First-principles data

* acac loss from adsorbed Zn(C2H5)(acac), giving Zn(C2H5)* + acac*, on Rh(111), acac: acetylacetonate: r2SCAN+rVV10//rev-vdW-DF2 (remark: the same calculation in rev-vdW-DF2 missed its lab check; the slab's lower magnetic state isn't used) Ea from the adsorbed reactant 0.36 eV, ETS − E(gas-phase reactant) -2.67 eV
* gaseous Se(OMe)2, name: dimethoxoselenium: binary-encounter-Bethe (BEB) theory on Hartree-Fock orbitals with an ωB97M-V threshold (remark: not checked against measurements) total cross section for ionization by electron impact at 70 eV 12.0 Å², total cross section for ionization by electron impact at 100 eV 11.9 Å², total cross section for ionization by electron impact at 200 eV 9.66 Å², total cross section for ionization by electron impact at 500 eV 5.77 Å², total cross section for ionization by electron impact at 1000 eV 3.52 Å²
* Ni on Te's site in free-standing monolayer 2H-MoTe2: dielectric-dependent range-separated hybrid r2SCAN (remark: such values missed their lab check) (+1/0) charge transition level above the VBM 0.23 eV, (+1/0) charge transition level below the CBM 1.67 eV, ε(+1/0) vs. vacuum -5.17 eV, (0/-1) charge transition level above the VBM 1.55 eV, (0/-1) charge transition level below the CBM 0.35 eV, ε(0/-1) vs. vacuum -3.84 eV
* hydroxylated monoclinic HfO2(-111) slab carrying 2.3 terminal OH groups, 2.3 bridging OH groups and 2.3 H2O molecules per square nanometer of surface, surface O atom (bonded to H and 2 Hf; donating an H bond to O; 1.0 Å below the surface's top heavy atom; one of 3 alike): PBEsol ΔSCF on r2SCAN+rVV10 geometries (remark: its lab check passed, but had no case like this) O 1s binding energy (referenced to the vacuum level, calibrated to one measured line) 536.33 eV, binding energy offset of the oxygen 1s photoemission peak from the substrate's own peak 1.45 eV
* pristine Ru(0001), methoxo(methyl)bis(methylcyclopentadienyl)hafnium adsorbed on a full inhibitor layer of pyridine (bound by pyridine → pyridine*; 2.5 per nm²), less one molecule per cell,, surface cell area 1.57 nm²: rev-vdW-DF2//r2SCAN+rVV10 (remark: not checked against measurements) energy of molecular adsorption, with negative values meaning bound -1.17 eV
* amorphous SiO2 with 4.1 OH/nm², WCl5 adsorbed on a full inhibitor layer of bis(dimethylamino)dimethylsilane (bound by SiMe2(NMe2)2 + H* → SiC4H12N* + C2H7N; 2.1 per nm²), less one molecule per cell,, surface cell area 1.45 nm²: r2SCAN+rVV10 (remark: not checked against measurements; a better pose may have been missed; one patch of a glass that a learned potential made; the reference layer relaxed to a lower form; the slab has a lower form) energy of molecular adsorption, with negative values meaning bound -0.94 eV
* GaN (#186), wurtzite, equibiaxial tensile strain in the (0001) plane, out-of-plane stress relaxed: DFT (PBEsol) mean in-plane Cauchy stress at a biaxial strain of 0.8% 3.33 GPa, mean in-plane Cauchy stress at a biaxial strain of 2% 7.89 GPa, mean in-plane Cauchy stress at a biaxial strain of 4% 14.6 GPa, mean in-plane Cauchy stress at a biaxial strain of 6% 20.0 GPa, mean in-plane Cauchy stress at a biaxial strain of 8% 24.2 GPa, mean in-plane Cauchy stress at a biaxial strain of 10% 27.5 GPa
* 4H-SiC (#186), Ni(i) defect, 4H polytype, charge +2, spin 1, about C3v symmetry, nucleus: Si with 4 C at 1.87 to 1.91 Å, 3.97 Å from the atom with the most spin, mean of 3 alike: r2SCAN on HSE06 geometries (remark: the isotropic part lacks core polarization) isotropic hyperfine interaction with the ²⁹Si nucleus -14.8 MHz, anisotropic ²⁹Si hyperfine constant b (A∥ = a + 2b) -3.07 MHz
* gaseous HfCp2(OMe)2, name: bis(cyclopentadienyl)dimethoxohafnium: ωB97X-D3(BJ) Hirshfeld charge q(Hf) 0.62 e, Hirshfeld charge per Cp ligand -0.06 e, Hirshfeld charge on each methoxy ligand -0.25 e
* gas-phase dissociative electron attachment e⁻ + GeMe3(OCH2CF3) → GeMe2(OCH2CF3)⁻ + CH3: ωB97M-V//ωB97X-D3(BJ) (remark: not checked against measurements) reaction threshold energy from thermochemistry at 0 K 1.47 eV
* dissociation step *Ir(CH2CCH2)(CO)3 → *Ir(CO)3 + *CH2CCH2 on the (111) facet of Ir: r2SCAN+rVV10//rev-vdW-DF2 (remark: this method puts whole depositions too far uphill) reaction energy with each species adsorbed separately -0.23 eV
* an isolated pair of neutral Ga and Se atoms, lowest electronic state found, relative to the separate atoms: scalar-relativistic Hartree-Fock (remark: not checked against measurements) V(r = 0.25 Å) 10693.1 eV, V(r = 0.3 Å) 7009.5 eV, V(r = 0.35 Å) 4629.2 eV, V(r = 0.4 Å) 3200.3 eV, V(r = 0.45 Å) 2306.3 eV, V(r = 0.5 Å) 1680.0 eV
* w-AlN:La with La at 8.33% of cation sites, (0001) film, 0% epitaxial strain, one Al44La4N48 SQS supercell: DFT (r2SCAN) (remark: the same calculation in HSE06 missed its lab check) calculated energy gap (counting any defect levels) 3.4 eV
* fluorinated bixbyite Y2O3(111), with 3.1 F per nm², reaction Y* + 3 F* + Hhfac(g) → Y vacancy + YF2(hfac)(g) + HF(g) at a top Y atom (originally bonded to 3 O and 3 F), 1.94 nm² cell: r2SCAN+rVV10 (remark: this method missed its lab check on which materials etch) total reaction energy per atom removed 7.93 eV
* GeH2(OH)–SiH3 + H2O (aqueous Ge–Si cleavage, SiGe cluster model), direct mechanism in pure water, no adduct, 3 extra explicit H2O, alternative to the lowest-energy path found: ωB97M-V/C-PCM//B3LYP-D4 (remark: this method missed its lab check; ωB97M-V's barriers for Ge and SiGe are far above those from measured etch rates) ΔG‡(25 °C, largest rise from reactants or any earlier minimum) 182.4 kJ mol⁻¹
* amorphous InGaZnO4 generated with a cooling rate of 270 K/ps, O atom (bonded to 2 Ga and 1 Zn at 1.85 to 2.03 Å), melt-quench model no. 1, without defects: HSE06 on r2SCAN geometries (remark: such values missed their lab check; a learned potential made the glass) electric quadrupole coupling constant C_Q of the O-17 nucleus 4.88 MHz
* Ti in place of one Rh atom 2.3 Å below the Al/Rh-terminated RhAl(110) surface: r2SCAN+rVV10 on rescaled rev-vdW-DF2 geometries (remark: the same calculation in rev-vdW-DF2 missed its lab check on pure metals) substitution energy of Ti for Rh relative to bulk Ti and bulk Rh 1.51 eV, E_seg (vs. equivalent site 4.3 Å deep, negative when this site is preferred) -1.03 eV
* ligand-exchange pathway from HfCl4 + Zn(C2H5)2 to Hf(C2H5)Cl3 + Zn(C2H5)Cl in the gas phase: transition-state theory with Eckart tunneling on PBE0-D3(BJ)//ωB97X-D3(BJ) (remark: not checked against measurements; part of the path wasn't followed, so the barrier may be higher; overstated, as the saddle lies below the reactants) decadic logarithm of the reaction rate constant in cm³ per molecule per second at 100 °C in the high-pressure limit -13.0, decadic logarithm of the reaction rate constant in cm³ per molecule per second at 200 °C in the high-pressure limit -13.6, decadic logarithm of the reaction rate constant in cm³ per molecule per second at 300 °C in the high-pressure limit -13.9, decadic logarithm of the reaction rate constant in cm³ per molecule per second at 400 °C in the high-pressure limit -14.1
* hydroxyl-covered (0001) face of alpha-Al2O3 bearing 15.3 bridged OH groups per square nanometre, F atom (in C2F3O2; bonded to C; accepting an H bond from O; one of 3 alike) of the adsorbed product of the step OH* + CF3COOH → O2CCF3* + H2O, adsorbate coverage of 0.73 per nm²: r2SCAN ΔSCF on r2SCAN+rVV10 geometries (remark: not checked against measurements; the product may have lower forms) EB(F 1s) − EB(F 1s, F bonded to C in CF3COOH gas) -2.05 eV, initial-state contribution to the fluorine 1s chemical shift from fluorine bonded to carbon in CF3COOH vapour -0.91 eV, final-state relaxation contribution to the F 1s chemical shift from fluorine bonded to carbon in the free CF3COOH molecule -1.14 eV
* B3 AlP, Ge(P) defect, in the q = -1 charge state: hybrid DFT (HSE06) Ge self-force constant (same in all directions) 13.0 eV/Å²
* zinc blende ZnO doped with 8.33% Mg on the cation sites, zero pressure, one Zn44Mg4O48 SQS: HSE06 on r2SCAN+rVV10 geometries (remark: not checked against measurements) valence-band-edge shift from the wurtzite phase, referenced to the anions 0.02 eV, ΔCBM vs. wurtzite, anion alignment -0.11 eV
* NO-covered Mo(111), supercell area of 1.2 nm²: r2SCAN+rVV10//rev-vdW-DF2 (remark: the surface itself rearranges; at best metastable in rev-vdW-DF2) average E_ads at 11.6 adsorbates/nm², negative for exothermic adsorption -3.02 eV, average E_ads at 15.0 adsorbates/nm², negative for exothermic adsorption -2.72 eV
* pristine W(110), reaction SiH3(NSi2H6) → SiH2(NSi2H6)* + H*, A = 1.13 nm², P = 10 Pa: transition-state theory on r2SCAN+rVV10 (remark: this method missed its lab check on sticking probabilities) log10 of the back-reaction rate constant in s⁻¹ at 250 °C 9.4, log10 of the fraction of impinging molecules that react at 250 °C 0.0
* dissociation of adsorbed AlF into adsorbed Al and F on the Al-terminated Al3Ti(110) surface: rev-vdW-DF2 Al–F distance in the transition state, breaking bond 2.52 Å, ν_imag of the transition state (magnitude, slab frozen) 106 cm-1, net QTAIM charge on the adsorbate in the transition state -0.68 e, ZPE correction to Ea,fwd -0.02 eV
* amorphous indium gallium zinc oxide with an atomic ratio of In:Ga:Zn = 4:1:1, In atom (neighbours O at 2.13, 2.13, 2.18, 2.21 and 2.23 Å; H at 1.86 Å; nearest metal Ga at 3.13 Å; 1.86 Å from the defect) at an O vacancy holding one H (charge -1; as H on metal; the missing O was bonded to 3 In and 1 Ga; nearest metals In at 1.6 Å, In at 1.7 Å, In at 2.5 Å, In at 3.3 Å and In at 3.4 Å): HSE06 ΔSCF on r2SCAN geometries (remark: not checked against measurements; a learned potential made the glass; it may ionize in a larger cell; metals trap two of the electrons, and in HSE06 such forms are almost never as stable as charge +1; without the cell's charged background, about 0.2 eV higher per unit of positive charge) In 3d core-level binding energy shift relative to the In average in the defect-free film -0.25 eV
* an isolated pair of neutral V and Lu atoms, lowest electronic state found, relative to the separate atoms: scalar-relativistic PBE0 (remark: not checked against measurements) V(r = 0.7 Å) 619.0 eV, V(r = 0.8 Å) 354.4 eV, V(r = 0.9 Å) 206.2 eV, V(r = 1 Å) 123.6 eV, V(r = 1.1 Å) 76.21 eV, V(r = 1.2 Å) 47.59 eV
* bare Si(001)-2×1, band of the Ge-Si stretch of SiH3 bonded to Ge (mixed with the motion of the slab's own bonds; one mode per cell) at the reacting site after the step SiH4(g) → SiH3* + H* (at neighbouring atoms of two dimers in one row (bare Si and bare Ge)), 2.4 nm² surface cell: r2SCAN+rVV10 (remark: not checked against measurements; this method's intensities are noisy on Si and Ge, and weak ones by twofold or more; the product may have lower forms) IR intensity per cell from the dynamic dipole normal to the surface 0.0 km/mol
* Nb (#229), suspended 0.49 nm diameter [111]-oriented nanowire, 3 atoms/cell: DFT (r2SCAN) (remark: magnetic here, unlike the bulk, perhaps spuriously) mean relative bond-length change Δd/d0 on relaxing the ideal bulk-truncated structure -6.8 %, maximum internuclear distance across the wire 2.3 Å
* isolated system of one neutral phosphorus atom and one neutral technetium atom, unrestricted formalism, lowest electronic state obtained: scalar-relativistic ωB97M-V (remark: unlike r2SCAN's) difference between the numbers of majority- and minority-spin electrons at 0.35 Å 2, difference between the numbers of majority- and minority-spin electrons at 1.3 Å 0.00, difference between the numbers of majority- and minority-spin electrons at 2 Å 2
* a 5-layer stack of MoS2 in AbA BcB CbC BcB CbC stacking, sites lettered from the bottom, anions in capitals: DFT (LDA) (remark: not checked against measurements) absolute VBM position (referenced to the vacuum above) -5.451 eV, conduction-band minimum (CBM) measured from the upper-surface vacuum level -4.640 eV
* Σ17(223)[1-10] STGB in fcc Al: LAK + Landauer transport (remark: the same calculation in r2SCAN missed its lab check) ASR (area-specific resistance) 0.371 fΩ m², mean electron reflectance 33.7 %, areal Landauer conductance 0.9092 ×10¹⁵ S/m²
* gas-phase dissociative electron attachment e⁻ + SiMeEt → SiMe + C2H5⁻: r2SCAN-D4//ωB97X-D3(BJ) (remark: not checked against measurements) reaction threshold energy from thermochemistry at 0 K 3.15 eV